Computed values

compound  case  functional  remark  result
substitutional Ge on the Si site at the ScSi(010)/Si(001) interface  1.69·10¹⁴ at./cm²  HSE  an idealized interface; the same calculation in r2SCAN failed its lab check  relative energy when substituting for Si in the bulk-like region of Si (main interface site = 0) 0.14 eV; energy for Si-site substitution in the third atomic layer of Si with respect to the main interfacial site 0.18 eV; energy on the substitutional site in the first atomic layer of Si relative to the main interface site 0.00 eV; energy of the impurity replacing Si in the third atomic layer of ScSi with respect to the main interface site 0.08 eV; site energy when replacing silicon in the interior of ScSi, with the main interface site taken as zero 0.08 eV
substitutional As on the Si site at the MoSi₂(110)/Si(001) interface  1.12·10¹⁴ at./cm²  r²SCAN  an idealized interface; this method failed its lab check  relative energy when substituting for Si in the bulk-like region of Si (main interface site = 0) 0.92 eV; E(Si site, 7th Si atomic layer) − E(main interface site) 0.76 eV; energy for Si-site substitution in the third atomic layer of Si with respect to the main interfacial site 0.00 eV; substitutional impurity energy in the second atomic plane of silicon, referenced to the principal interface site 0.19 eV; energy on the substitutional site in the first atomic layer of Si relative to the main interface site 0.20 eV; ΔE vs. main interface site (Si site, MoSi₂ atomic layer 1) 0.21 eV